{"formula": "amorphous indium gallium zinc oxide with an atomic ratio of In:Ga:Zn = 5:1:6", "case": "O atom (bonded to 1 In, 1 Ga and 1 Zn; 2.70 Å from the defect) at an O vacancy holding one H (charge +1; as H on metal; the missing O was bonded to 4 Zn; nearest metals Zn at 1.9 Å, Zn at 1.9 Å, Zn at 1.9 Å, Zn at 2.2 Å and Ga at 3.4 Å)", "xc": "r2SCAN", "remark": "not checked against measurements; a learned potential made the glass; without the cell's charged background, about 0.2 eV higher per unit of positive charge; with the core hole its sign may differ", "O 1s BE shift (initial state only) vs. mean O BE of the defect-free film [eV]": -0.26, "initial-state chemical shift of the O 1s XPS binding energy from the same atom's defect-free value [eV]": -0.12}
{"formula": "bare Pt(111)", "case": "C atom (in C9H15Pt; bonded to 3 C and Pt) of the adsorbed product of the step Pt(MeCp)Me3 → C9H15Pt* + H* (Pt(MeCp)Me3 dissociates at a C-H bond of the ring's methyl), coverage 0.94 per nm²", "xc": "r2SCAN+rVV10", "remark": "the program warned about the relaxation's electronic state; the product may have lower forms", "length of the shortest carbon–carbon bond [Å]": 1.45, "longest C–C bond [Å]": 1.46, "r(C-Pt) [Å]": 2.42, "z − z(top heavy atom of the adsorbate-free surface) [Å]": 2.3}